{"formula": "a free-standing (010) film of 2 cation layers cut from antipolar orthorhombic (Pbca) ZrO2", "case": "indexed on a 10.1 × 5.3 × 5.1 Å cell, bare", "xc": "r2SCAN+rVV10", "remark": "not checked against measurements", "bulk energy difference ΔE, parent phase minus monoclinic (P21/c) phase [meV per cation]": 21.0}